First-principles data

intermetallic BaMgAu2Al2 (No. 164) by DFT-r2SCAN -> mean atomic volume 23.2 A^3/atom
Rb2PbSnGeSe4 (Cm) by PET-OMat-S (machine-learned potential) -> mean atomic volume 32.8 A^3/atom
ZnCaPH (No. 166) by PET-OMAD-S (machine-learned potential) -> mean atomic volume 16.1 A^3/atom
PrAl2Si2 (praseodymium aluminum silicide) (No. 164) by PET-OMat-S (machine-learned potential) -> mean atomic volume 21.4 A^3/atom